{"compound": "HfVN2", "space_group": "P-6m2", "method": "DFT-PBE", "ρ [g cm⁻³]": 10.45, "mean nearest-neighbour distance [Å]": 2.147, "lattice constant a [Å]": 2.969, "c-axis lattice parameter [Å]": 5.361, "mean distance d_avg of the 6 nearest atoms from the V site [Å]": 2.116}
{"compound": "MgCd2SSe2", "space_group": "I-4m2", "method": "DFT-PBE", "ρ [g cm⁻³]": 4.418, "mean nearest-neighbour distance [Å]": 2.587, "lattice constant a [Å]": 4.276, "c-axis lattice parameter [Å]": 18.06, "mean distance d_avg of the 4 nearest atoms from the Mg site [Å]": 2.594}
{"compound": "alpha-tin", "method": "DFT (LDA)", "ρ [g cm⁻³]": 5.837, "mean nearest-neighbour distance [Å]": 2.799, "lattice constant a [Å]": 6.465, "mean distance d_avg of the 4 nearest atoms from the Sn site [Å]": 2.799, "expt.": "density = 5.765 g/cm³ (diamond, 293 K), a = 6.46 Å (α)"}
{"compound": "MnAu2Al", "space_group": "Fm-3m", "method": "DFT-PBEsol", "ρ [g cm⁻³]": 12.68, "mean nearest-neighbour distance [Å]": 2.725, "lattice constant a [Å]": 6.293, "mean distance d_avg of the 8 nearest atoms from the Au site [Å]": 2.725, "expt.": "a = 6.358 Å (Cu2AlMn type (L21))"}
{"compound": "InBN2", "space_group": "P-4m2", "method": "DFT-PBE", "ρ [g cm⁻³]": 6.256, "mean nearest-neighbour distance [Å]": 1.793, "lattice constant a [Å]": 2.946, "c-axis lattice parameter [Å]": 4.700, "mean distance d_avg of the 4 nearest atoms from the B site [Å]": 1.679}
{"compound": "B1 strontium selenide", "method": "DFT-r2SCAN", "ρ [g cm⁻³]": 4.473, "mean nearest-neighbour distance [Å]": 3.139, "lattice constant a [Å]": 6.277, "mean distance d_avg of the 6 nearest atoms from the Sr site [Å]": 3.139, "expt.": "density = 4.54 g/cm³, a = 6.23 Å (cF8)"}
{"compound": "GeGaSbTe4", "space_group": "R3m", "method": "rVV10", "ρ [g cm⁻³]": 6.104, "mean nearest-neighbour distance [Å]": 2.924, "lattice constant a [Å]": 4.186, "c-axis lattice parameter [Å]": 41.65, "mean distance d_avg of the 6 nearest atoms from the Ga site [Å]": 2.991}
{"compound": "CaSnHf2O6", "space_group": "Amm2", "method": "DFT-r2SCAN", "ρ [g cm⁻³]": 7.511, "mean nearest-neighbour distance [Å]": 2.099, "lattice constant a [Å]": 4.040, "b-axis length [Å]": 8.033, "c-axis lattice parameter [Å]": 8.334, "mean distance d_avg of the 6 nearest atoms from the Sn site [Å]": 2.583}